We ran r2SCAN on La2MgCo (#12) and found that its electrons per atom (filled shells, La 5d) is 2.5, its band centre from the Fermi level (filled shells, La 5d) is -1.58 eV, its electrons per atom (filled shells, La 4f) is 0.2, its band centre from the Fermi level (filled shells, La 4f) is -1.25 eV, its electrons per atom (filled shells, Co 3d) is 8.0 and its band centre from the Fermi level (filled shells, Co 3d) is -1.57 eV.
We ran HSE06 on KMnF6 (#2) and found that its sizes of the largest moments within atomic spheres (Mn) is 1.80 μB.
We ran r2SCAN shifted to the HSE06 gap on BiNF3 (#15) and found that its onset of direct absorption at 1 per μm is 6.64 eV, its calculated onset above band gap is 0.08 eV, its onset of direct absorption at 10 per μm is 6.80 eV, its direct absorption at 589 nm is 0.00 per μm and its efficiency of an ideal solar cell 0.5 μm thick by direct absorption is 0.0 %.
We ran r2SCAN on TaCoB (Pmmn) and found that its energy of formation is -0.60 eV per atom.